Relaxed structures from a DFT study of the aqueous cleavage of the Si-O bond of Si(CH3)(OH)2-OSiH3 (a cluster model of a low-k organosilicate) by F⁻; 1 further explicit water

They can include metastable forms and fragments. Learned potentials proposed many of the starting structures.

The reactants' complex (1 C, 1 F, 10 H, 4 O and 2 Si atoms, charge -1, singlet), relaxed in B3LYP-D4 in a continuum of water:
18
pbc="F F F"
C -1.027 0.756 -2.546
Si -0.346 0.055 -0.984
O -1.34 -1.101 -0.392
O 1.163 -0.541 -1.277
O -0.203 1.266 0.135
Si -0.108 1.628 1.732
F -0.392 -2.39 1.529
O 2.014 -1.798 0.978
H -2.024 1.192 -2.374
H -0.369 1.549 -2.936
H -1.122 -0.024 -3.318
H -0.998 -1.649 0.401
H 1.59 -0.995 -0.503
H 1.133 1.066 2.322
H -0.09 3.104 1.871
H -1.278 1.081 2.464
H 1.082 -2.056 1.272
H 2.315 -1.144 1.626

The products' complex (1 C, 1 F, 10 H, 4 O and 2 Si atoms, charge -1, singlet), relaxed in B3LYP-D4 in a continuum of water:
18
pbc="F F F"
C -1.067 1.926 2.552
Si 0.05 0.898 1.512
O -0.131 1.198 -0.069
O -0.1 -0.684 1.899
O 0.681 -0.494 -1.761
Si -0.033 -0.712 -3.188
F 1.585 1.319 1.909
O 0.806 -2.366 0.03
H -0.907 2.997 2.352
H -2.122 1.689 2.339
H -0.881 1.744 3.622
H 0.2 0.516 -0.781
H 0.256 -1.361 1.256
H -1.282 0.101 -3.339
H -0.433 -2.137 -3.418
H 0.842 -0.34 -4.345
H 1.736 -2.609 0.153
H 0.8 -1.685 -0.724

An intermediate (1 C, 1 F, 10 H, 4 O and 2 Si atoms, charge -1, singlet), relaxed in B3LYP-D4 in a continuum of water:
18
pbc="F F F"
C 0.016 2.005 -0.308
Si -0.793 0.322 -0.513
O -0.624 -0.527 -1.971
O -1.785 -0.278 0.724
O 0.568 -0.604 0.165
Si 1.382 -1.917 -0.352
F -2.252 1.111 -1.216
O 0.997 0.116 2.757
H 0.082 2.511 -1.286
H -0.603 2.649 0.339
H 1.026 1.955 0.123
H -1.295 -0.276 -2.621
H -2.688 0.059 0.643
H 2.319 -2.325 0.731
H 2.197 -1.651 -1.568
H 0.497 -3.079 -0.639
H 0.124 0.076 3.175
H 0.832 -0.147 1.817
